formula & symmetry & case & observed & functional & remark & result \\
\hline
cubic perovskite SrFeO3 & Pm-3m & Al substituting for Fe, 1 in 8 & - & r2SCAN+rVV10 & doubtful & substitution energy -3.3 eV \\
hexagonal intermetallic TiNb$_2$Zn$_6$ & P6/mmm, no. 191 & Ti$_\text{Nb}^{0}$, supercell of 27 atoms & - & OFR2 & - & density of states within about 0.4 eV of the Fermi level 0.626 states/eV per atom \\
MgPtCu4 & F-43m & In substituting for Mg, 1 in 4 & - & hybrid DFT (HSE06) & - & density of states within about 0.4 eV of the Fermi level 0.277 states/eV per atom \\
Mg2Cr2O7 & C2/m & (110) surface, 14.8 Å film & - & r2SCAN+rVV10 & - & surface energy 0.8 J/m2 \\
4Hc-tantalum(IV) selenide & P6$_3$mc, no. 186 & - & a = 3.436, c = 25.532 Å (4Hc) & r2SCAN+D3(BJ) & - & lattice constant a 3.448 Å; lattice constant c 25.68 Å \\
trigonal Al$_4$AsGa$_{12}$N$_{13}$P$_2$ & P3m1, no. 156 & distant dopant pair & - & DFT-PBEsol & doubtful: the reference from which the result counts may be unsound & interaction energy of the pair (negative for attraction) -1.452 eV \\
tetragonal intermetallic Co$_3$PdNi$_3$ & I4mm, no. 107 & - & - & MACE-MPA-0 (machine-learned potential) & without LO-TO splitting & top optical phonon 246 cm-1 \\
tetragonal tantalum tungsten carbide Ta$_2$WC$_3$(001) & I4/mmm, no. 139 & 19.8-Å-thick slab & - & hybrid DFT (HSE06) & doubtful & work function 3.9 eV \\
trigonal BaO$_6$PdSb & P312, no. 149 & - & - & mBEEF & doubtful: it includes the strain energy of another functional's geometry & energy of formation -1.6 eV/atom \\
CaZnO2 & Pnma & (001) surface, 10.7 Å film & - & DFT (r2SCAN) & - & electron affinity 3.8 eV \\
orthorhombic francium gallium phosphide FrGaP(100) & Immm, no. 71 & 7.7-Å-thick slab & - & PET-MAD-S 1.6 (machine-learned potential) & - & surface energy 0.7 J/m2 \\
tetragonal intermetallic MgLaY(100) & I4mm, no. 107 & 5.6-Å-thick slab & - & DFT (r2SCAN) & - & surface energy 0.9 J/m2 \\
As2S5 & Fdd2 & Te substituting for S (next to 2 As), 10% Te & - & hybrid DFT (HSE06) & - & lattice constant a 11.37 Å; lattice constant b 23.51 Å; lattice constant c 7.101 Å; mean distance from the doped site to its 2 nearest neighbours 2.609 Å \\
CaCd2 & P63/mmc & (10-10) surface, 15.4 Å film & - & DFT (r2SCAN) & - & work function 3.2 eV \\
orthorhombic ordered GaAs$_{0.625}$Sb$_{0.375}$ & Pmm2, no. 25 & Te$_\text{As}$ (site 1 of 4), 1 in every 10 substituted & - & DFT (r2SCAN) & - & lattice constant a 4.180 Å; lattice constant b 8.367 Å; lattice constant c 11.73 Å; mean distance from the doped site to its 4 nearest neighbours 2.729 Å; change in volume per atom 2.816 % \\
orthorhombic vanadium ruthenium silicide V$_5$Ru$_6$Si & Cmmm, no. 65 & v$_\text{V}^{0}$ (next to 8 Ru), supercell of 36 atoms & - & OFR2 & - & density of states within about 0.4 eV of the Fermi level 0.961 states/eV per atom \\
InN (indium mononitride) & - & Co$_\text{In}$, 1 in every 18 substituted & - & DFT (r2SCAN) & - & lattice constant a 3.530 Å; lattice constant c 5.699 Å; mean distance from the doped site to its 4 nearest neighbours 1.973 Å; change in volume per atom -1.703 % \\
HfZr2S4Se2 & P-3m1 & As substituting for Se, 1 in 8 & - & rVV10 & doubtful: the moment doesn't fit the electron count, so bands are partly filled on this k-mesh & net spin moment of the cell 0.734 μB; largest spin moment on one atom 0.195 μB \\
Al4Co4Ni4CuAg3 & Immm & - & - & MACE-MPA-0 (machine-learned potential) & - & bulk modulus 154 GPa \\
ZnV2O6 & C2 & Pd substituting for Zn, 1 in 4 & - & DFT (r2SCAN) & doubtful: it includes the strain energy of another functional's geometry & substitution energy 2.5 eV \\
tetragonal intermetallic Pu$_3$Al & P4mm, no. 99 & Ga$_\text{Al}$, 1 in every 8 substituted & - & DFT (LDA) & - & density of states within about 0.4 eV of the Fermi level 2.575 states/eV per atom; net spin moment of the cell 0.047 μB; largest spin moment on one atom 3.475 μB \\
HfZrTi3N5 & I4mm & - & - & DFT (r2SCAN) & - & lattice constant a 3.104 Å; lattice constant c 21.93 Å \\
orthorhombic Fe$_2$GeO$_5$(010) & Cmcm, no. 63 & 9.8-Å-thick slab & - & HSE12s & doubtful: it includes the strain energy of another functional's geometry & surface energy 1.2 J/m2 \\
orthorhombic scandium platinum germanide ScPt$_2$Ge & Cmcm, no. 63 & - & - & DFT-PBEsol & - & transverse speed of sound in a polycrystal 2.185 km/s; elastic Debye temperature 288.0 K \\
trigonal intermetallic Ta$_2$W(10-11) & P-3m1, no. 164 & 9.2-Å-thick slab & - & TM & doubtful: it includes the strain energy of another functional's geometry & surface energy 3.8 J/m2 \\
monoclinic ordered W$_{1.5}$Mo$_{0.5}$C & P2/m, no. 10 & H$_\text{i}^{0}$, 36-atom host supercell, chemical potentials taken from the elemental phases & - & SOGGA & doubtful: it includes the strain energy of another functional's geometry & defect formation energy 0.2 eV \\
hexagonal ordered Sn$_{0.5}$Si$_{0.25}$Ge$_{0.25}$ & P6$_3$mc, no. 186 & - & - & DFT (r2SCAN) & - & energy of formation 0.1 eV/atom \\
PbCdI4 & C2/m & sheet, 2 layers & - & r2SCAN+D3(BJ) & - & cleavage energy 0.2 J/m2 \\
NiCuAl3 & R3m & - & - & N12 & - & density of states within about 0.4 eV of the Fermi level 0.363 states/eV per atom \\
cubic Ni$_3$Si (trinickel silicide) & Pm-3m, no. 221 & Ru$_\text{Si}$, 1 in every 8 substituted & - & DFT (r2SCAN) & - & density of states within about 0.4 eV of the Fermi level 0.667 states/eV per atom; spin polarisation near the Fermi level -21.43 %; net spin moment of the cell 6.022 μB; largest spin moment on one atom 1.678 μB \\
tetragonal yttrium telluride YTe$_2$ & P4/nmm, no. 129 & Te$_\text{Y}^{0}$, supercell of 24 atoms & - & SOGGA & doubtful: the cell's symmetry or starting geometry may have kept it from a lower structure & density of states within about 0.4 eV of the Fermi level 0.329 states/eV per atom \\
Heusler FeCo2Ge & Fm-3m & Ir substituting for Co, 1 in 16 & - & SOGGA & - & density of states within about 0.4 eV of the Fermi level 1.107 states/eV per atom; spin polarisation near the Fermi level -67.03 %; net spin moment of the cell 42.26 μB; largest spin moment on one atom 2.753 μB \\